Computed values

substitutional Ru replacing one Ti atom at a depth of 4.2 Å beneath the TiN(100) surface / RPBE on rescaled rev-vdW-DF2 geometries (remark: the same calculation in rev-vdW-DF2 missed its lab check on pure metals) / substitution energy of Ru for Ti relative to bulk Ru and bulk Ti 5.09 eV
one niobium atom incorporated on the aluminum sublattice of RuAl at 4.2 Å below the Al/Ru-terminated (110) face / r²SCAN+rVV10 on rescaled rev-vdW-DF2 geometries (remark: the same calculation in rev-vdW-DF2 missed its lab check on pure metals; the slab may have a lower magnetic state) / substitution energy of Nb for Al relative to bulk Nb and bulk Al -0.23 eV
single nickel solute atom on a substitutional site 3.0 Å below the (100) surface of molybdenum / RPBE on rescaled rev-vdW-DF2 geometries (remark: the same calculation in rev-vdW-DF2 missed its lab check on pure metals) / E_sub (Ni replacing Mo, vs. solid Mo and FM solid Ni) 0.86 eV
Sc in place of one Ni atom 1.7 Å below the Ni/Si-terminated NiSi(111) surface, axes b < a < c, Sc relaxes off the site / RPBE on rescaled rev-vdW-DF2 geometries (remark: the same calculation in rev-vdW-DF2 missed its lab check on pure metals; a host atom moved far off its site; metastable, as a structure with a displaced host atom lies lower) / E_f(Sc_Ni) vs. solid Sc and FM bulk Ni 0.45 eV
Pd in place of one Ti atom 0.8 Å below the Si/Ti-terminated TiSi(210) surface, axes b < c < a / RPBE on rescaled rev-vdW-DF2 geometries (remark: the same calculation in rev-vdW-DF2 missed its lab check on pure metals) / substitution energy of Pd for Ti relative to bulk Pd and bulk Ti 0.77 eV / energy of segregation from the corresponding site 5.1 Å deep to this site (negative if favorable) -0.88 eV
S in place of one Si atom 4.6 Å below the Si/Ti-terminated C54-TiSi2(131) surface, axes a < b < c / rev-vdW-DF2 (remark: this method missed its lab check on pure metals) / E_f(S_Si) referenced to H₂S(g) − H₂(g) and solid Si -0.41 eV
single niobium solute atom on a substitutional site 2.1 Å below the (0001) surface of ruthenium / BEEF-vdW on rescaled rev-vdW-DF2 geometries (remark: the same calculation in rev-vdW-DF2 missed its lab check on pure metals) / substitution energy of Nb for Ru relative to bulk Nb and bulk Ru -1.01 eV / energy of segregation from the corresponding site 4.2 Å deep to this site (negative if favorable) -0.48 eV
B on Hf's site in amorphous Hf41Si11N48, mean over sites / PBEsol on r²SCAN geometries (remark: not checked against measurements; a learned potential made the glass) / energy of substitution with B and Hf chemical potentials taken from the bulk elements 2.99 eV
one Sc atom replacing one Si atom 4.6 Å under the Si-terminated (111) face of NiSi₂ / rev-vdW-DF2 (remark: this method missed its lab check on pure metals) / substitution energy of Sc for Si relative to bulk Sc and bulk Si -0.65 eV
Si on Pd's site in amorphous Pd80Si20, mean over sites / PBEsol on r²SCAN geometries (remark: not checked against measurements; a learned potential made the glass) / energy of substitution with Si and Pd chemical potentials taken from the bulk elements -0.41 eV
V on Ta's site in amorphous Ir45Ta55, mean over sites / r2SCAN meta-GGA (remark: not checked against measurements; a learned potential made the glass; only 2 sites gave a value) / energy of substitution with V and Ta chemical potentials taken from the bulk elements -0.28 eV
amorphous W₃₉Si₂₃N₃₈ with one W atom replaced by In, mean over sites / r2SCAN meta-GGA (remark: not checked against measurements; a learned potential made the glass) / energy of substitution with In and W chemical potentials taken from the bulk elements 1.19 eV
In substituted for one Mo atom 2.3 Å beneath the Mo/Si-terminated tetragonal MoSi₂(110) surface / BEEF-vdW on rescaled rev-vdW-DF2 geometries (remark: the same calculation in rev-vdW-DF2 missed its lab check on pure metals) / E_subst for In replacing Mo, with μ(In) = E(InH₃, gas) − (3/2)E(H₂, gas) and μ(Mo) = E(solid Mo) per atom 2.58 eV / energy of segregation from the corresponding site 4.6 Å deep to this site (negative if favorable) -0.67 eV
V on Ti's site in amorphous TiB2, mean over sites / RPBE on r²SCAN geometries (remark: not checked against measurements; a learned potential made the glass) / energy of substitution with V and Ti chemical potentials taken from the bulk elements 0.47 eV
amorphous Ir₄₅Ta₅₅ with one Ir atom replaced by P, mean over sites / r2SCAN meta-GGA (remark: not checked against measurements; a learned potential made the glass; only 2 sites gave a value) / energy of substitution with P and Ir chemical potentials taken from the bulk elements 0.36 eV
amorphous Ni₅₅W₄₅ with one Ni atom replaced by Be, mean over sites / PBEsol on r²SCAN geometries (remark: not checked against measurements; a learned potential made the glass) / energy of substitution with Be and Ni chemical potentials taken from the bulk elements -0.22 eV
Ta on Ru's site in amorphous Ru80P20, mean over sites / r2SCAN meta-GGA (remark: not checked against measurements; a learned potential made the glass) / energy of substitution with Ta and Ru chemical potentials taken from the bulk elements -1.36 eV
Ta in place of one Co atom 4.0 Å below the ferromagnetic Co(0001) surface / RPBE on rescaled rev-vdW-DF2 geometries (remark: the same calculation in rev-vdW-DF2 missed its lab check on pure metals) / E_f(Ta_Co) vs. solid Ta and FM bulk Co 0.09 eV
amorphous Hf₄₁Si₁₁N₄₈ with one Hf atom replaced by Pd, mean over sites / PBEsol on r²SCAN geometries (remark: not checked against measurements; a learned potential made the glass) / energy of substitution with Pd and Hf chemical potentials taken from the bulk elements 2.91 eV
amorphous Cu₅₀Ta₅₀ with one Ta atom replaced by Nb, mean over sites / RPBE on r²SCAN geometries (remark: not checked against measurements; a learned potential made the glass; only 2 sites gave a value) / energy of substitution with Nb and Ta chemical potentials taken from the bulk elements -0.03 eV
amorphous Ru₇₀Ta₃₀ with one Ru atom replaced by B, mean over sites / r2SCAN meta-GGA (remark: not checked against measurements; a learned potential made the glass) / energy of substitution with B and Ru chemical potentials taken from the bulk elements -0.01 eV
Sb on Ta's site in amorphous Ta50Si20N30, mean over sites / PBEsol on r²SCAN geometries (remark: not checked against measurements; a learned potential made the glass) / energy of substitution with Sb and Ta chemical potentials taken from the bulk elements 2.85 eV
Nb in place of one Rh atom in the top plane of the Rh(111) surface / BEEF-vdW on rescaled rev-vdW-DF2 geometries (remark: the same calculation in rev-vdW-DF2 missed its lab check on pure metals) / substitution energy of Nb for Rh relative to bulk Nb and bulk Rh -1.53 eV / energy of segregation from the corresponding site 4.3 Å deep to this site (negative if favorable) 0.33 eV
Ir substituting for one Si atom at a depth of 4.4 Å in Si-terminated tetragonal WSi₂(112) / r²SCAN+rVV10 on rescaled rev-vdW-DF2 geometries (remark: the same calculation in rev-vdW-DF2 missed its lab check on pure metals) / substitution energy of Ir for Si relative to bulk Ir and bulk Si 2.55 eV
Mo in place of one Ta atom 0.6 Å below the N-terminated ε-TaN(10-11) surface / RPBE on rescaled rev-vdW-DF2 geometries (remark: the same calculation in rev-vdW-DF2 missed its lab check on pure metals) / substitution energy of Mo for Ta relative to bulk Mo and bulk Ta 1.01 eV / energy of segregation from the corresponding site 3.7 Å deep to this site (negative if favorable) -0.98 eV
amorphous Ru₈₀P₂₀ with one Ru atom replaced by Y, mean over sites / r2SCAN meta-GGA (remark: not checked against measurements; a learned potential made the glass) / energy of substitution with Y and Ru chemical potentials taken from the bulk elements -0.65 eV
substitutional In at the Ti site 0.2 Å below the Si/Ti-terminated Ti₅Si₃(0001) surface / rev-vdW-DF2 (remark: this method missed its lab check on pure metals) / E_subst for In replacing Ti, with μ(In) = E(InH₃, gas) − (3/2)E(H₂, gas) and μ(Ti) = E(solid Ti) per atom -1.91 eV / energy of segregation from the corresponding site 5.1 Å deep to this site (negative if favorable) -1.63 eV
amorphous ZrB₂ with one Zr atom replaced by Au, mean over sites / PBEsol on r²SCAN geometries (remark: not checked against measurements; a learned potential made the glass) / energy of substitution with Au and Zr chemical potentials taken from the bulk elements 2.82 eV
substitutional Mg at the Zr site 1.1 Å below the Si-terminated ZrSi₂(021) surface, axes c < a < b / BEEF-vdW on rescaled rev-vdW-DF2 geometries (remark: the same calculation in rev-vdW-DF2 missed its lab check on pure metals) / substitution energy of Mg for Zr relative to bulk Mg and bulk Zr 2.18 eV / energy of segregation from the corresponding site 4.6 Å deep to this site (negative if favorable) -0.90 eV
single cobalt solute atom on a substitutional site 1.8 Å below the (100) surface of copper / r²SCAN+rVV10 on rescaled rev-vdW-DF2 geometries (remark: the same calculation in rev-vdW-DF2 missed its lab check on pure metals; its moment differs between functionals, so its structure may too; a lower magnetic state may have been missed) / E_sub (Co replacing Cu, vs. solid Cu and FM solid Co) 0.55 eV
amorphous Ir₄₅Ta₅₅ with one Ir atom replaced by Ti, mean over sites / r2SCAN meta-GGA (remark: not checked against measurements; a learned potential made the glass; only 2 sites gave a value) / energy of substitution with Ti and Ir chemical potentials taken from the bulk elements 0.44 eV
Hf in place of one Si atom in the top plane of the Co/Si-terminated CoSi2(110) surface / BEEF-vdW on rescaled rev-vdW-DF2 geometries (remark: the same calculation in rev-vdW-DF2 missed its lab check on pure metals) / substitution energy of Hf for Si relative to bulk Hf and bulk Si -0.04 eV / energy of segregation from the corresponding site 3.8 Å deep to this site (negative if favorable) -0.38 eV